compound & symmetry & system & method & remark & result \\
\hline
scission of surface-bound CH$_3$OH into surface-bound CH$_3$ and OH on the Al/Co termination of CoAl(110) & - & - & harmonic transition-state theory on RPBE//rev-vdW-DF2 & the program warned about an electronic state & log10 of the forward rate constant in s⁻¹ at 200 °C 0.8; log10 of the forward rate constant in s⁻¹ at 300 °C 2.9; log10 of the forward rate constant in s⁻¹ at 400 °C 4.5; log10 of the reverse rate coefficient in s⁻¹ per surface site at 300 °C, for unit coverages of the reacting species -3.7; log10 of the reaction probability per gas-surface collision at 300 °C -12.2 \\
amorphous In-Zn oxide (In:Zn = 1:3) & - & Zn atom (bonded to 4 O; 3.49 Å from the defect) at an O vacancy holding one H (charge +1; as H on metal; the missing O was bonded to 1 In and 3 Zn; nearest metals Zn at 1.9 Å, In at 2.1 Å, Zn at 2.3 Å, Zn at 2.8 Å and Zn at 3.2 Å) & DFT-r2SCAN & such values missed their lab check; a learned potential made the glass & C_Q (e²qQ/h) of ⁶⁷Zn 28.9 MHz; EFG tensor asymmetry 0.69 \\
Pt(111) with 0.9 Br per nm² on its terrace & - & etch step *Pt + *Br → PtBr(g) (the Pt is an adatom, and takes Br from the terrace), 1.07 nm² cell & transition-state theory on rev-vdW-DF2//r²SCAN+rVV10 & not checked against measurements; another form of the site takes a further ligand with no barrier; its electronic state is in doubt; the products lie above the transition state; the saddle may be that of another motion & base-10 logarithm of the rate constant over the barrier, in s⁻¹, at 25 °C 9.4; base-10 logarithm of the rate constant over the barrier, in s⁻¹, at 250 °C 10.8; base-10 logarithm of the rate constant over the barrier, in s⁻¹, at 600 °C 11.6 \\
hydrogen-terminated silicon (100)-(2×1) with one hydrogen atom at each end of every dimer & - & band of the bend of CH bonded to two C and Hf (the 5th highest in wavenumber of 6 such; 2 modes per cell) at the reacting site after the step Si-H* + HfCp(NMe2)3 → Si-Hf(C5H5)(NMe2)2* + HNMe2, lateral cell size 1.2 nm² & r²SCAN+rVV10 & not checked against measurements; this method's intensities are noisy on Si and Ge, and weak ones by twofold or more; the product may have lower forms & absolute IR intensity A per cell (E-field perpendicular to the surface) 0.4 km/mol \\
clean TiN(100) & - & reaction [CH3O]* + Ru(dmbd)(CO)3 → [CH3O]Ru(dmbd)(CO)2* + CO (Ru(dmbd)(CO)3 = tricarbonyl(2,3-dimethylbutadiene)ruthenium) at a full inhibitor layer of trimethoxy(propyl)silane (bound by Si(nPr)(OMe)3 → SiC5H13O2* + CH3O*; 1.7 per nm²), supercell area 1.78 nm², p$_{gas}$ = 10 Pa & transition-state theory on optB88-vdW//r²SCAN+rVV10 & not checked against measurements; with estimated vibrations & log10 of the reverse rate constant in s⁻¹ at 250 °C 5.1; log10 of the reactive sticking probability at 250 °C -23.6 \\
reaction Ru(PhEt)* + O* → Ru* + cyclo[C(CH2CH3)CH(O)CHCHCHCH]* on Ru(10-15) & - & PhEt: ethylbenzene & optB88-vdW//rev-vdW-DF2 & the same calculation in rev-vdW-DF2 missed its lab check; the barrier may be too low, as DFT didn't follow the whole path; a much lower path may exist; only an estimate, as no saddle converged & activation barrier with respect to the separately adsorbed reactants 2.88 eV \\
amorphous InGaZnO$_4$ & - & nearest metal to an H on metal at interstitial H (charge -1) & r²SCAN ΔSCF & not checked against measurements; a learned potential made the glass; without the cell's charged background, about 0.2 eV higher per unit of positive charge; some sites include a lasting rearrangement of the glass; most sites probably have a lower form & average In 3d chemical shift at 16 indium sites from the mean indium binding energy in the defect-free film -0.06 eV; minimum In 3d core-level shift (CLS) across 16 In sites, referenced to the mean In binding energy in the defect-free film -0.51 eV; highest In 3d core-level shift among 16 In sites, relative to the mean In 3d binding energy of the defect-free film 0.24 eV; chemical shift of the In 3d binding energy with respect to its average in the defect-free film, averaged over the 8 In atoms bound to 4 O and 1 H 0.03 eV; chemical shift of the In 3d binding energy with respect to its average in the defect-free film, averaged over the 8 In atoms bound to 5 O and 1 H -0.14 eV; average Zn 2p chemical shift at 30 zinc sites from the mean zinc binding energy in the defect-free film -0.04 eV \\
adsorbed Si atom on Si-terminated LaSi$_2$(101) (ThSi$_2$ structure) & - & outermost atoms shifted to the lowest-energy configuration found without enlarging the as-cut cell & DFT-r2SCAN & not checked against measurements & effective formation energy at 300 °C relative to the stoichiometric bulk crystal 0.26 eV \\
amorphous SiO$_2$ with 4.1×10¹⁴ OH/cm² & - & reaction O-H* + Ru(tmm)(CO)3 → O-Ru(CO)3(tmm·H)* (Ru(tmm)(CO)3 = tricarbonyl(trimethylenemethane)ruthenium) at a full inhibitor layer of butyl(dimethylamino)dimethylsilane (bound by SiMe2(nBu)(NMe2) + H* → SiC6H15* + C2H7N; 2.1 per nm²), supercell area 1.45 nm², p$_{gas}$ = 10 Pa & transition-state theory on r²SCAN+rVV10 & not checked against measurements; from a constrained structure, not a true saddle; one patch of a glass that a learned potential made; the product can fall back, so it assumes a further step that takes 1 s; the slab has a lower form; with estimated vibrations & log10(net TOF / s⁻¹) at 150 °C, without competing reactions -17.5; log10(net TOF / s⁻¹) at 250 °C, without competing reactions -16.9; log10(net TOF / s⁻¹) at 350 °C, without competing reactions -16.5 \\
the reaction W(CH3)3* → W(CH3)2* + CH3* on Si-terminated tetragonal WSi2(112) & - & - & r²SCAN+rVV10//rev-vdW-DF2 & this method puts whole depositions too far uphill & reaction energy at infinite separation of the adsorbed species -2.32 eV \\
monoclinic ZrO2 & P21/c & interstitial F, net spin 1 μB at charge 0 and 0 μB at charge -1, in a metastable form at charge -1 & HISS & the host also self-traps holes; such values missed their lab check & E$_{em}$ for hole capture at q = -1 (vertical, if radiative) 0.55 eV; vertical valence-band-to-defect transition energy, initial charge 0 4.21 eV \\
free-standing (0001) film of 6 cation layers cut from layered hexagonal (P63/mmc) AlN & - & indices in the a, b, c = 3.3, 3.3, 4.1 Å setting, adsorbate-free & HSE06 on r²SCAN+rVV10 geometries & not checked against measurements & surface energy γ (mean of both faces) 0.89 J m⁻²; energy above the bulk wurtzite phase (P63mc) 400.1 meV per cation; energy of the crystal that it was cut from relative to the bulk wurtzite (P63mc) phase 227.8 meV per cation; magnitude of the vacuum-level step across the film 0.00 eV \\
4H-SiC & P6$_3$mc & Li incorporated on the C sublattice, at the 2a Wyckoff position with 4 Si nearest neighbours, average distance 1.89 Å & G₀W₀@r²SCAN + r²SCAN relaxation energies & an unsure finite-size correction; the host's gap may be too narrow; not converged with the cell's size; not checked against measurements & transition level ε(3+/2+) measured from the VBM 1.39 eV \\
clean Mo(110) surface & - & reaction [C4H9S]* + InMe3 → Me* + [C4H9S]InMe2 (InMe3 = trimethylindium) at a full inhibitor layer of butanethiol (bound by BuSH → C4H9S* + ½ H2; 5.9 per nm²), supercell area 1.54 nm², p$_{gas}$ = 10 Pa & transition-state theory on r²SCAN+rVV10 & not checked against measurements; other bonds change too; with estimated vibrations & E$_a$ for desorption of the gaseous product (Arrhenius, 250 °C) 0.96 eV; log10 A (s⁻¹) for desorption of the gaseous product at 250 °C 20.4; base-10 logarithm of the product desorption rate constant in s⁻¹ at 250 °C 11.2 \\
rhombohedral Nb$_2$Be$_{17}$ & R$\bar{3}$m & cell and coordinates from the r²SCAN meta-GGA & DFT-HSE06 & - & areal ballistic conductance for transport normal to the (0001) plane 0.515 ×10¹⁵ S/m²; areal ballistic conductance for transport normal to the (10$\bar{1}$0) plane 0.480 ×10¹⁵ S/m²; areal ballistic conductance for transport normal to the (11$\bar{2}$0) plane 0.477 ×10¹⁵ S/m²; areal ballistic conductance for transport normal to the (10$\bar{1}$1) plane 0.497 ×10¹⁵ S/m² \\
removal of one chlorine atom from an isolated SbOCl molecule to leave SbO & - & - & B2GP-PLYP-D3(BJ)//ωB97X-D3(BJ) & not checked against measurements & bond cleavage energy at 0 K 3.34 eV \\